Calculated properties

(0001)-oriented 4H-SiC in which every outermost silicon atom carries one hydrogen atom, etch step (*C)3Si• + CH3Cl(g) → (*C)3SiCl + CH3(g) (the dangling bond taking Cl from CH3Cl), in-plane cell area of 0.98 nm² by r²SCAN+rVV10 (remark: not checked against measurements; on the hexagonally stacked one of this polytype's two terraces) -> adsorption energy before reaction (negative if bound) -0.19 eV, reaction energy (from the separated reactants to the separated products) -1.20 eV, reaction energy (from the separated reactants to the adsorbed products, before desorption) -1.29 eV, desorption energy of the gaseous product 0.09 eV